Hf2In5(1 0 0) surface in No. 127, 15.3 Å thick layer by DFT (PBEsol) -> electron work function 3.86 eV
Pd2AgSb in Fm-3m, (110) surface, 6.8 Å film by DFT-LDA -> electron work function 5.06 eV
Ni3Si(1 0 0) surface in No. 139, 8.7 Å thick layer by HSE03 -> electron work function 4.67 eV
CoPdCuSn(11-20) surface in No. 156, 3.9 Å thick layer by HSE06 hybrid DFT (remark: doubtful) -> electron work function 4.12 eV
Ba3MnN3 in P63/m, (0001) surface, 13.6 Å film by HSE06 hybrid DFT -> electron work function 2.33 eV
B19 TiAu in Pmma, (100) surface, 9.2 Å film by HSE06 hybrid DFT -> electron work function 4.28 eV
Ti2Al, (010) thin film, approx. thickness 9 Å, Ga instead of the outermost Al by DFT (PBEsol) -> electron work function 4.40 eV
Sc2InN3(1 0 0) surface in No. 129, 8.0 Å thick layer by DFT (PBEsol) -> electron work function 3.75 eV
Nb2VWC3(11-20) surface in No. 160, 7.7 Å thick layer by r2SCAN+SOC -> electron work function 3.72 eV
MgY2Au in P4/mmm, (110) surface, 5.2 Å film by r2SCAN meta-GGA -> electron work function 3.50 eV
PtN2, (001) thin film, ~12 Å thick by TM -> electron work function 4.89 eV
TaV5W6, (001) thin film, ≈13-Å-thick layer, film plane {110} in the underlying cubic frame, outermost V exchanged for Ti by r2SCAN meta-GGA -> electron work function 4.86 eV
Rh4NiSi2(10-11) surface in No. 166, 10.3 Å thick layer by HSE06 hybrid DFT -> electron work function 4.33 eV
ordered Ta0.2Nb0.8Mo(1 1 0) surface in No. 123, 6.8 Å thick layer by DFT (PBEsol) -> electron work function 4.66 eV
TaPt in P4/nmm, (110) surface, 11.8 Å film by r2SCAN meta-GGA -> electron work function 4.76 eV
ScHfZnIn(1 1 0) surface in No. 99, 4.5 Å thick layer by DFT (PBEsol) -> electron work function 3.69 eV
Sc2FeC2 in C2/m, (010) surface, 9.2 Å film by r2SCAN meta-GGA -> electron work function 3.84 eV
beta-H2CoO2, isolated sheet, number of layers: 1 by DFT-LDA -> electron work function 1.99 eV
BaPtAl2(0 0 1) surface in No. 63, 14.6 Å thick layer by r2SCAN meta-GGA -> electron work function 3.33 eV
Co3Al4(11-20) surface in No. 160, 5.4 Å thick layer by DFT (PBEsol) -> electron work function 4.27 eV
BaCa2Au2(1 1 0) surface in No. 36, 8.3 Å thick layer by DFT-LDA -> electron work function 2.76 eV
MnIr2Al4(0001) surface in No. 166, 6.7 Å thick layer by rev-vdW-DF2 -> electron work function 4.23 eV
Ir2Ni(0 0 1) surface in No. 62, 3.9 Å thick layer by HSE06 hybrid DFT -> electron work function 4.58 eV
SrPdNiSb2(1 0 0) surface in No. 129, 9.0 Å thick layer by TASK -> electron work function 3.50 eV
ScNbB3(0 0 1) surface in No. 63, 9.3 Å thick layer by r2SCAN meta-GGA -> electron work function 3.79 eV
ScZrRh2(1 1 0) surface in No. 225, 4.6 Å thick layer by HSEsol (remark: doubtful) -> electron work function 3.83 eV
Pt5Ag6, (100) film, about 9 Å thick ({211} on the underlying cubic axes), with Au for the outermost Pt by r2SCAN meta-GGA -> electron work function 4.78 eV
Au2Cu3Al2(0 0 1) surface in No. 12, 18.9 Å thick layer by r2SCAN+SOC -> electron work function 4.41 eV
Ca3PdIn3Sn2 in P-62m, (10-10) surface, 6.5 Å film by r2SCAN meta-GGA -> electron work function 3.74 eV
Ca2Mg3Ir(10-10) surface in No. 194, 5.1 Å thick layer by r2SCAN meta-GGA -> electron work function 2.78 eV
Y3Cu4Zn2(0 1 0) surface in No. 12, 8.5 Å thick layer by r2SCAN meta-GGA -> electron work function 3.55 eV
InGa5Te3Se3, neutral tellurium antisite on the gallium site (site 5 of 5) in a sheet, supercell size: 36 atoms by r2SCAN meta-GGA (remark: doubtful) -> electron work function 4.65 eV